DFT results

compound & space group & method & formation energy [eV/atom] \\
\hline
trigonal BaCu3Sr & P3m1 & r2SCAN+rVV10 & -0.01 \\